Calculated properties

r2SCAN meta-GGA gives Na2Li2TcO4 (C2/m) a hole effective mass at 18° from [101] of 12 m_e.
r2SCAN+rVV10 predicts that CdBr2·2H2O (C2/m) has an effective mass of holes at 26° to the c-axis of 0.71 m_e and a hole effective mass at 5° from [101] of 1.2 m_e.
r2SCAN meta-GGA predicts that Ba6W2ON6 (R-3) has a hole effective mass in the ab plane of 1.9 m_e and a hole mass parallel to the c-axis of 1.7 m_e.
r2SCAN+rVV10 predicts that Pb3O2(TeO3) (Cmc2_1) has a m*h,b of 1.8 m_e, an effective mass of holes in the a direction of 3.7 m_e and a hole mass parallel to the c-axis of 7.7 m_e.